Calculated properties

Formula  Space group  Case  Theory  Remark  Result
aluminum antimonide  F-43m  gallium on the aluminum sublattice at the Al-core 90° Shockley partial dislocation, Burgers vector 1/6⟨112⟩, line along ⟨110⟩, glide plane (111), core structure: glide set, with the double-period reconstruction, one defect per 17.5 Å of line  r²SCAN  -  shortest interatomic distance to Ga at the core in charge state 0 2.54 Å; q_Löwdin(Ga) at the dislocation core, defect charge q = 0 -0.24 e; lowest-energy site to core center distance (q = 0) 3.1 Å; excess Voronoi volume of its most stable site in the clean dislocation core, for charge state 0 1.4 %
interstitial Ga in amorphous TiO₂  -  q = +3, ensemble mean over amorphous models, lowest-energy site in each  r²SCAN  this method missed its lab check; a learned potential made the glass  nearest-neighbor distance of Ga 1.85 Å
interstitial Ga in amorphous HfO₂  -  q = +1, ensemble mean over amorphous models, lowest-energy site in each  r²SCAN  this method missed its lab check; a learned potential made the glass  nearest-neighbor distance of Ga 1.94 Å
silicon  Fd-3m  interstitial Ga at the full screw dislocation core, Burgers vector 1/2⟨110⟩, line along ⟨110⟩, core structure: glide set, reconstructed with a double period, one defect per 15.4 Å of line  r²SCAN  -  distance between gallium and its closest atom in the bulk, charge +1 2.48 Å; Lowdin charge of Ga, bulk defect in charge state +1 -0.04 e